Computed values

titanium gold boride TiAuB (space group P-3m1)
functional: GAM
E$_f$: -0.60 eV per atom

nickel copper antimonide Ni$_5$CuSb$_2$ (space group R-3m), ordered R-3m structure with 50% unlike-atom pairs
functional: r2SCAN meta-GGA
E$_f$: 0.05 eV per atom

Mo$_3$S$_7$TaTe (space group P3m1)
functional: r²SCAN+D3(BJ)
E$_f$: -0.98 eV per atom

intermetallic TaCo$_2$Al$_3$ (space group P4/mmm)
functional: PET-OMat-S (machine-learned potential)
E$_f$: -0.48 eV per atom

GeRuSi (space group Pnma)
functional: LAK
remark: doubtful: it includes the strain energy of another functional's geometry
E$_f$: -0.17 eV per atom

niobium tungsten molybdenum sulfide NbW$_2$MoS$_8$ (space group Pmm2)
functional: rev-vdW-DF2
E$_f$: -1.04 eV per atom

W2MoSi2 (space group P4/mbm)
functional: BEEF-vdW
E$_f$: -0.07 eV per atom

hafnium ruthenium germanide HfRuGe (space group Pnma)
functional: HSE06 hybrid DFT
remark: doubtful: it includes the strain energy of another functional's geometry
E$_f$: -0.88 eV per atom

Al$_2$In$_3$N$_2$P$_3$ (space group R3m)
functional: HSE06 hybrid DFT
remark: doubtful: it includes the strain energy of another functional's geometry
E$_f$: -0.30 eV per atom

Lu3RuGa2Zn3 (space group P-62m)
functional: DFT (PBEsol)
E$_f$: -0.42 eV per atom

intermetallic Au$_2$NiIn (space group I4/mmm)
functional: r2SCAN meta-GGA
E$_f$: -0.05 eV per atom

intermetallic AgCu$_5$Sn$_2$ (space group Pmm2)
functional: SevenNet-l3i5 (machine-learned potential)
E$_f$: 0.02 eV per atom